Computed values

When CoP₂O₆ (C2/c) is calculated with r2SCAN+U+rVV10, the bulk modulus B is 73 GPa.
We ran r2SCAN+D4 on HfS₃ (P2₁/m) and found that its bulk modulus B is 41 GPa.
When ErCoC2 (Amm2) is calculated with r²SCAN, the bulk modulus B is 188 GPa.
We ran r²SCAN on ScZr₃Co₂ (Cmme) and found that its bulk modulus B is 102 GPa.
We ran r²SCAN on Sc₄C₂As (R3̄m) and found that its bulk modulus B is 87 GPa.
We ran GGA-PBEsol on D022-TiGa₃ and found that its bulk modulus B is 113 GPa.
We ran r²SCAN on LaAu₃Zn₂ (Cmcm) and found that its bulk modulus B is 85 GPa.
We ran r²SCAN on Sc₃Pd₄In (Im3̄m) and found that its bulk modulus B is 125 GPa.
We ran r2SCAN+rVV10 on Ag2MgGeSe4 (Pc) and found that its bulk modulus B is 52 GPa.
When Li₅Mg (Amm2) is calculated with r2SCAN+rVV10, the bulk modulus B is 17 GPa.
We ran r²SCAN on Li₄F₃ (R3̄m) and found that its bulk modulus B is 51 GPa.
When TaMo3 (Fm-3m) is calculated with r²SCAN, the bulk modulus B is 257 GPa.